DFT results

With hybrid DFT (HSE06), we obtain for wurtzite-type Al$_{0.75}$Sc$_{0.25}$N with magnesium substituted on 2.08% and zirconium on 2.08% of the cation sites (stress-free, one quasi-random Al34Sc12ZrMgN48 cell) (remark: this method missed its lab check) a calculated band gap E$_g$ (counting any defect levels) of 4.75 eV.
With DFT (r2SCAN), we obtain for an O atom (bonded to 3 Ga; 3.59 Å from the defect) at interstitial H (charge -1; as H on metal; nearest metals Ga at 1.6 Å, Ga at 1.7 Å, Ga at 2.5 Å, Ga at 2.6 Å and Ga at 3.2 Å) in amorphous Ga$_2$O$_3$ (remark: such values missed their lab check; a learned potential made the glass; usually not the lowest form at this charge) a ¹⁷O NMR quadrupolar coupling parameter C_Q of 5.04 MHz and an asymmetry parameter η of the electric field gradient tensor of 0.61.
With ωB97X-D3(BJ), we obtain for gaseous TaO2Cl⁺ (doublet, cation of: chlorodioxotantalum) a q$_{Hirshfeld}$(Ta) of 1.24 e, a least positive Hirshfeld partial charge among the oxygen atoms of -0.20 e, a most positive Hirshfeld charge on a single O atom of -0.07 e, a q$_{Hirshfeld}$(Cl) of 0.03 e, a Hirshfeld atomic spin population of tantalum of -0.08 and a minimum Hirshfeld spin population on any O atom of 0.23.
Calculations on vacancy-mediated Co diffusion in cubic TiN (Fm-3m, no. 225) (on N's site, paired with a vacancy of N, rich limits set by the pure elements or spontaneous vacancies, ignoring other compounds) with PBEsol on r2SCAN geometries (remark: the same calculation in r2SCAN missed its lab check; diffusion in real samples may be far faster) yield a Q with thermal equilibrium vacancies (Ti-rich limit) of 2.51 eV and a Q with thermal equilibrium vacancies (N-rich limit) of 5.05 eV.
With LAK with a full core hole on r2SCAN geometries, we obtain for an O atom (of a hydroxyl; neighbours Zn at 2.20 Å (which has 4 O), In at 2.21 Å (5 O), In at 2.26 Å (5 O); H at 0.975 Å; 0.97 Å from the defect) at interstitial H (charge +1; as a hydroxyl; nearest metals Zn at 2.6 Å, In at 2.6 Å, In at 2.7 Å, Zn at 2.9 Å and Zn at 3.1 Å) in low-density amorphous structure of InGaZnO$_4$ at 5.24 grams per cubic centimetre (1 eV broadening, energy scale calibrated to ZnO's measured peak) (remark: not checked against measurements; a learned potential made the glass) a X-ray absorption cross section at the single peak of the oxygen K edge of 1.40 Mb.
With rev-vdW-DF2, we obtain for solid Ga(C8H20N3)Cl2 (C8H20N3 has SMILES CN(C)CC[N-]CCN(C)C) (molecular crystal, space group P21/c, 4 formula units per primitive cell, an ordered model of a disordered crystal) an average Ga–Cl bond length of 2.249 angstrom, an average Ga–N bond length of 2.111 angstrom, a shortest intermolecular H···H distance of 2.08 angstrom, a closest approach of carbon and hydrogen atoms in different molecules of 2.69 angstrom and a closest approach of chlorine and hydrogen atoms in different molecules of 2.76 angstrom.
Calculations on interstitial H (charge +1) in amorphous oxide with a metal composition of In:Ga:Zn = 1:2:1 with DFT (r2SCAN) (remark: not checked against measurements; a learned potential made the glass; without the cell's charged background, about 0.2 eV higher per unit of positive charge; with the core hole its sign may differ; some sites include a lasting rearrangement of the glass) yield an O 1s core-level shift ΔE$_B$ in the initial-state approximation, averaged over O within 4 Å of the defect excluding hydroxyl groups and referenced to those atoms without the defect (mean value for 15 sites) of 0.08 eV, a minimum over 15 defect sites of the mean initial-state O 1s core-level binding-energy shift of non-hydroxyl O atoms within 4 Å of the defect, relative to the same atoms without the defect of -0.02 eV and an initial-state O 1s core-level shift (CLS) in binding energy, averaged over non-OH O within a 4 Å radius of the defect versus the same atoms in the pristine host, highest among 15 defect sites of 0.15 eV.
Calculations on pseudomorphic Co on V(110) with RPBE (remark: the same calculation in r2SCAN+rVV10 missed its lab check on wetting; a layer relaxed to another structure in this method) yield a film growth energy per atom for monolayer 3, referenced to the relaxed bulk metal of 0.15 eV.
With rev-vdW-DF2, we obtain for adsorbed SiF$_3$I on Si-terminated NbSi$_2$(10-12) an adsorption zero-point energy difference, adsorbed minus free state of 0.01 eV, a sum of net atomic Bader charges over the adsorbate of -0.04 e, a work function change upon adsorption at one adsorbate per 1.53 nm² of -0.20 eV and an upper end of the adsorbate's harmonic vibrational spectrum of 945 cm^-1.
Calculations on an In atom (bonded to 5 O; 3.97 Å from the defect) at an O vacancy (charge +2; the missing O was bonded to 3 Ga; nearest metals Ga at 1.9 Å, Ga at 1.9 Å, Ga at 2.4 Å, Zn at 2.7 Å and Zn at 3.1 Å) in amorphous In-Ga-Zn oxide (In:Ga:Zn = 1:3:2) with DFT (r2SCAN) (remark: not checked against measurements; a learned potential made the glass; without the cell's charged background, about 0.2 eV higher per unit of positive charge; with the core hole its sign may differ) yield an initial-state In 1s binding energy relative to the average for indium in the defect-free film of 0.07 eV and an In 1s binding energy shift in the initial-state approximation, relative to the same atom without the defect of 0.19 eV.
Calculations on the band of the O-H stretch of hydrogen-bonded OH bonded to Ta (one mode per cell) on amorphous Ta$_2$O$_5$ surface carrying 4.7 × 10¹⁴ OH/cm² (1.3 nm² cell) with DFT (PBEsol) (remark: not checked against measurements; one small patch, and a learned potential made the glass) yield an integrated IR absorption intensity per cell, polarised along the surface normal of 0.1 km/mol.
Calculations on a self-supporting film (orientation (111), thickness 0.82 nm) of cubic CoSi$_2$ (Fm-3m, no. 225) (8 atomic layers, both faces Si-terminated and cut 1.53 Å above the next Si layer, 300 K, current along [1-21]) with RPBE on rescaled r2SCAN geometries (remark: not checked against measurements) yield a ballistic-limit G/W of 6.50 G₀/nm, a specific ballistic conductance G$_b$/A of 0.607 ×10¹⁵ S/m², a ballistic conductance per area normalized to the bulk value of 0.761 and a bulk-normalized conductivity (CRTA, same τ as bulk) of 0.668.
With r2SCAN+rVV10//rev-vdW-DF2, we obtain for the Ti(CH$_2$)/TiSi(210) adsorption system (Si-terminated surface, crystal axes chosen so that b < c < a) (remark: the same calculation in rev-vdW-DF2 missed its lab check) a formation energy (reference species: Ti(s), CH$_4$(g), H$_2$(g)) of 1.41 eV.
With HSE06-D3(BJ)//r2SCAN+rVV10, we obtain for (1-ethyl-1,4-cyclohexadiene)(ethylbenzene)ruthenium adsorbed on a full inhibitor layer of (dimethylamino)trimethylsilane (bound by SiMe3(NMe2) + H* → SiC3H9* + C2H7N; 2.8 per nm²), less one molecule per cell, on amorphous SiO2 with 4.1 OH per nm² (1.45 nm² cell) (remark: not checked against measurements; one patch of a glass that a learned potential made; the slab has a lower form) an adsorption energy of the intact molecule, negative when bound of -0.94 eV.
With ωB97M-V//ωB97X-D3(BJ), we obtain for the gas-phase reaction e + BH$_3$(NH$_3$) → BH$_2$(NH$_3$) + H⁺ + 2e (remark: not checked against measurements) a thermochemical threshold at 0 K of 17.82 eV.
Calculations on gaseous InMe3 (name: trimethylindium (TMIn)) with ωB97M-V//ωB97X-D3(BJ) (remark: not checked against measurements) yield an ionization energy without geometry relaxation of 9.08 eV, an adiabatic ionization energy of 8.06 eV, an electron affinity E(optimized neutral) − E(optimized anion) of 0.21 eV and an anion vertical detachment energy of 0.94 eV.